Calculated properties

When interstitial H in Ag3TaTe4 in P-43m is calculated with the study of a defect in HSE06 (with r²SCAN+rVV10's lattice and size correction), the donor ionisation energy EC − ED calculated with HSE06 is 1.37 eV, the HSE06 acceptor ionisation energy of the defect, measured from the top of the valence band is 0.68 eV, the min(ET − EV, EC − ET) for the deepest defect level in HSE06 is 0.68 eV and the H⁺ interstitial formation energy at the valence band edge with respect to gas-phase H2 (HSE06 hybrid functional) is 1.57 eV. We ran r2SCAN on CuNi2MnMg2(010) in Cmcm and found that its specific surface energy is 1.5 J m⁻².